Calculated properties

formula & symmetry & functional & enthalpy of formation [eV/atom] \\
\hline
triclinic Sr$_{4}$ZnO$_{5}$ & P$\bar{1}$, triclinic & r2SCAN & -2.58 \\